Calculated properties

At the r2SCAN-D4//ωB97X-D3(BJ) level, the bimolecular gas-phase exchange SiBr₄ + GeH₄ → SiHBr₃ + GeH₃Br (remark: not checked against measurements) shows an enthalpy of activation at 298 K (singlet pathway, from separated reactants) of 178.5 kJ/mol.
According to r2SCAN+rVV10, the etch step (*O)3Si(NH2) + H2O(g) → (*O)2Si(NH2)(OH) + *OH (H2O breaking the Si-O back bond) on low-cristobalite SiO₂(101) with 4.9 NH₂ per square nanometre (1.63 nm² cell) (remark: this method missed its lab check on barriers; the surface is metastable, as it has a lower form) has an activation barrier relative to the adsorbed reactants of 1.67 eV, a barrier height relative to the separated reactants of 1.12 eV and a reverse activation energy of 1.27 eV.
At the harmonic transition-state theory on optB88-vdW//rev-vdW-DF2 level, the surface reaction Ir(CH₂CHCH₂)₃_ads → Ir(CH₂CHCH₂)₂(CH₂CHCH)_ads + H_ads on Ir(211) with 7.7 × 10¹⁴ cm⁻² of preadsorbed O (1.82 nm² cell) (remark: the same calculation in rev-vdW-DF2 missed its lab check on clean surfaces' barriers; may be too fast, as any rise to the separated fragments isn't counted) shows a base-10 logarithm of the forward reaction rate constant in s⁻¹ at 200 °C of 1.6, a base-10 logarithm of the forward reaction rate constant in s⁻¹ at 300 °C of 3.3, a base-10 logarithm of the forward reaction rate constant in s⁻¹ at 400 °C of 4.5 and a log10 of the reactive sticking coefficient at 300 °C, neglecting site blocking by the layer of 0.0.
According to r2SCAN ΔSCF on r2SCAN+rVV10 geometries, a surface Hf atom (bonded to 8 O; 4.2 Å below the adsorbate-free surface's top heavy atom) beside reacted F2 (split into 2 × F (on Hf)) on monoclinic HfO₂(001) hydroxylated to 7.6 bridged OH groups/nm² (coverage 0.95 per nm²) (remark: its lab check passed, but had no case like this; its calibration, in a metal, may not carry over; other products may be lower; less sure for a transition metal in a compound) has a Hf 4f7/2 BE (vs. E_vac of the adsorbate-free surface, one-point calibration to experiment) of 21.63 eV.
At the r2SCAN+rVV10 level, one Kr atom in a-MgSiO₃ (at one cell's lowest site, centred 2.69 Å from the nearest atom of the undisturbed glass, closest contact Kr to O 2.85 Å, at rest) (remark: a learned potential made the glass; bonds of the glass change; counted from a lower form of the glass) shows a Kr Bader charge of 0.00 e, a maximum atomic displacement of the glass of 1.08 Å and an E_strain (glass) of 0.09 eV.
At the DD-r2SCAN level, substitutional Sc on the B site in zinc-blende boron arsenide (net spin 1 μB at charge +1 and 0 μB at charge 0) (remark: it has rearranged away from the named sites) shows a mass-weighted displacement ΔQ between charge states +1 and 0 of 4.98 amu^½ Å and a largest atomic displacement between the +1 and 0 charge states of 0.56 Å.
According to optB88-vdW//rev-vdW-DF2, the reaction Ir(CH2CHCH2)* → Ir(CH2CHCH)* + H* on Si-terminated IrSi(011) (axes b < a < c) precovered with 15.3 Si per nm² (1.57 nm² cell) (remark: the same calculation in rev-vdW-DF2 missed its lab check on clean surfaces' barriers; the surface itself rearranges; an adsorbed state may be short-lived; the layer is metastable) has an activation barrier relative to the adsorbed reactant of 2.40 eV.
At the LC-ωPBE-D3(BJ)/SMD//B3LYP-D4 level, acidic H₃O⁺-promoted hydrolysis of GeH(GeH₃)(OH)-GeH₃ in water breaking the Ge-Ge bond (cluster model of Ge) (3 further explicit waters, etchant at 1 mol/L, direct path with no adduct) (remark: this method missed its lab check; the change with temperature is unreliable; probably too high, as the hydronium must stay beside the bond; ωB97M-V's barriers for Ge and SiGe are far above those from measured etch rates) shows a lg(k/s⁻¹) per bond from Eyring theory at 80 °C and c(etchant) = 1 mol/L of -15.9 and a lg(k/s⁻¹) per bond from Eyring theory at 160 °C and c(etchant) = 1 mol/L of -12.4.
According to r2SCAN+rVV10, a neutral S atom on N's site in 2×2 Ga adatom structure of clean GaN(0001̄) (1.05 nm² cell) (remark: this method missed its lab check; the polar slab has an unscreened field; the reference has a trapped carrier, so it depends on that one's depth) has a ΔE(5 → 1, adatom-bearing site) for segregation between atomic layers (negative if favourable) of -1.64 eV, an E_seg (atomic layer 5 → threefold site in layer 1, negative = favorable) of -1.61 eV and an E_seg (atomic layer 5 → 3, negative if favorable) of -1.03 eV.
According to binary-encounter-Bethe (BEB) theory on G0W0 levels//ωB97X-D3(BJ), gaseous ZrEt (name: ethylzirconium) (remark: not checked against measurements; a ground state's spin is unsure) has a total cross section for ionization by electron impact at 50 eV of 13.9 Å², a total cross section for ionization by electron impact at 70 eV of 13.7 Å², a total cross section for ionization by electron impact at 100 eV of 12.7 Å², a total cross section for ionization by electron impact at 200 eV of 9.51 Å², a total cross section for ionization by electron impact at 500 eV of 5.36 Å² and a total cross section for ionization by electron impact at 1000 eV of 3.20 Å².
According to hybrid DFT (HSE06), a defect pair of substitutional Ti on the Si site and substitutional Ga on the Si site in 4H-silicon carbide [P6₃mc] (4H polytype, charge 0, spin 1/2, on the hexagonal site of Si and the quasi-cubic site of Si, about Cs symmetry, nucleus: Ti with 4 C at 1.97 to 2.01 Å, part of the defect, 3.7 Å from the atom with the most spin) (remark: probably depends on the cell's size) has a spin-up minus spin-down electron count in the atom's Voronoi cell of -0.001 electrons and an integrated d spin density inside the atomic PAW sphere of -0.001 electrons.
At the ωB97M-V/SMD//B3LYP-D4 level, H₃PO₄-assisted hydrolysis of the Si–N bond in the silicon nitride cluster model Si(OH)₃-NH₂ in aqueous solution (3 further explicit waters, etchant at 1 mol/L, associative path) (remark: this method missed its lab check; another of the molecules may react from a side branch more easily; ωB97M-V's Si-N barriers are far below those from measured etch rates) shows an activation free energy at 25 °C (largest rise from the reactants or any earlier minimum) of 31.4 kJ/mol and a lg(k/s⁻¹) per bond from Eyring theory at 25 °C and c(etchant) = 1 mol/L of 7.3.